- layer of atomic O on the Al-terminated γ-TiAl(110) surface, indices of the four-atom cell, 10.2 O atoms/nm²: r²SCAN+rVV10 on rescaled rev-vdW-DF2 geometries (remark: the same calculation in rev-vdW-DF2 missed its lab check on pure metals; the slab may have a lower magnetic state) average O adsorption energy referenced to gaseous H2O less H2, negative if exothermic -2.18 eV
- 4H-SiC (space group P63mc), Mg on Si's site, 4H polytype, charge -1, spin 1/2, on the quasi-cubic site of Si, about Cs symmetry, nucleus: C with 4 Si at 1.87 to 1.90 Å, 6.4 Å from the atom with the most spin, mean of 2 alike: HSE A_iso(¹³C) 2.08 MHz, dipolar part of the ¹³C hyperfine interaction, (A∥ − A_iso)/2 2.63 MHz, Voronoi atomic spin population ρ 0.021 electrons, local p-channel spin population (PAW-sphere projection) 0.014 electrons